Calculated properties

## Pb5S4Se in Immm, (010) surface, 8.9 Å film
PBEsol results
surface energy: 0.29 J m-2

## hexagonal PdNi in #187, (11-20) face, 5.3 Å slab
r2SCAN results
remark: doubtful: it includes the strain energy of another functional's geometry
surface energy: 1.70 J m-2